Calculated properties

Compound; Symmetry; Theory; Result
Cu₂CdGeTe₃S; Cm, #8; r2SCAN+rVV10; "square root of the per-axis mean-square displacement (MSD) of Cu at 0 K 0.053 Å; square root of the per-axis mean-square displacement (MSD) of Cd at 0 K 0.047 Å; square root of the per-axis mean-square displacement (MSD) of Ge at 0 K 0.043 Å; square root of the per-axis mean-square displacement (MSD) of Te at 0 K 0.040 Å; square root of the per-axis mean-square displacement (MSD) of S at 0 K 0.052 Å"
ZnIn2Se2S2; C2; r2SCAN+rVV10; "square root of the per-axis mean-square displacement (MSD) of Zn at 0 K 0.050 Å; square root of the per-axis mean-square displacement (MSD) of In at 0 K 0.042 Å; square root of the per-axis mean-square displacement (MSD) of Se at 0 K 0.044 Å; square root of the per-axis mean-square displacement (MSD) of S at 0 K 0.054 Å"
strontium thiogallate (SrGa₂S₄); I422, #97; r²SCAN; "square root of the per-axis mean-square displacement (MSD) of Sr at 0 K 0.048 Å; square root of the per-axis mean-square displacement (MSD) of Ga at 0 K 0.044 Å; square root of the per-axis mean-square displacement (MSD) of S at 0 K 0.054 Å"
ScTi₂VO₆; P1, #1; r2SCAN+U; "square root of the per-axis mean-square displacement (MSD) of Sc at 0 K 0.041 Å; square root of the per-axis mean-square displacement (MSD) of Ti at 0 K 0.039 Å; square root of the per-axis mean-square displacement (MSD) of V at 0 K 0.039 Å; square root of the per-axis mean-square displacement (MSD) of O at 0 K 0.054 Å"
Ag₆SbAsS₆; R3, #146; r²SCAN; "square root of the per-axis mean-square displacement (MSD) of Ag at 0 K 0.064 Å; square root of the per-axis mean-square displacement (MSD) of Sb at 0 K 0.044 Å; square root of the per-axis mean-square displacement (MSD) of As at 0 K 0.048 Å; square root of the per-axis mean-square displacement (MSD) of S at 0 K 0.058 Å"
RbCuMnTe₂; I4̄m2, #119; r2SCAN+rVV10; "square root of the per-axis mean-square displacement (MSD) of Rb at 0 K 0.055 Å; square root of the per-axis mean-square displacement (MSD) of Cu at 0 K 0.059 Å; square root of the per-axis mean-square displacement (MSD) of Mn at 0 K 0.051 Å; square root of the per-axis mean-square displacement (MSD) of Te at 0 K 0.042 Å"
SrTiGe₂O₇; C2, #5; r²SCAN; "square root of the per-axis mean-square displacement (MSD) of Sr at 0 K 0.041 Å; square root of the per-axis mean-square displacement (MSD) of Ti at 0 K 0.039 Å; square root of the per-axis mean-square displacement (MSD) of Ge at 0 K 0.035 Å; square root of the per-axis mean-square displacement (MSD) of O at 0 K 0.058 Å"
K₂HgSnSe₄; I4̄2m, #121; r2SCAN+rVV10; "square root of the per-axis mean-square displacement (MSD) of K at 0 K 0.066 Å; square root of the per-axis mean-square displacement (MSD) of Hg at 0 K 0.046 Å; square root of the per-axis mean-square displacement (MSD) of Sn at 0 K 0.040 Å; square root of the per-axis mean-square displacement (MSD) of Se at 0 K 0.047 Å"
MnV(PO4)2F2; P-1; r2SCAN+U; "square root of the per-axis mean-square displacement (MSD) of Mn at 0 K 0.040 Å; square root of the per-axis mean-square displacement (MSD) of V at 0 K 0.039 Å; square root of the per-axis mean-square displacement (MSD) of P at 0 K 0.040 Å; square root of the per-axis mean-square displacement (MSD) of O at 0 K 0.058 Å; square root of the per-axis mean-square displacement (MSD) of F at 0 K 0.062 Å"
ZnGa2Se3S; P1; r²SCAN; "square root of the per-axis mean-square displacement (MSD) of Zn at 0 K 0.048 Å; square root of the per-axis mean-square displacement (MSD) of Ga at 0 K 0.044 Å; square root of the per-axis mean-square displacement (MSD) of Se at 0 K 0.043 Å; square root of the per-axis mean-square displacement (MSD) of S at 0 K 0.052 Å"
RbAu(IO3)4; C2; r²SCAN; "square root of the per-axis mean-square displacement (MSD) of Rb at 0 K 0.053 Å; square root of the per-axis mean-square displacement (MSD) of Au at 0 K 0.033 Å; square root of the per-axis mean-square displacement (MSD) of I at 0 K 0.038 Å; square root of the per-axis mean-square displacement (MSD) of O at 0 K 0.067 Å"
AgHg₂BS₄; Pmn2₁, #31; r²SCAN; "square root of the per-axis mean-square displacement (MSD) of Ag at 0 K 0.056 Å; square root of the per-axis mean-square displacement (MSD) of Hg at 0 K 0.047 Å; square root of the per-axis mean-square displacement (MSD) of B at 0 K 0.060 Å; square root of the per-axis mean-square displacement (MSD) of S at 0 K 0.052 Å"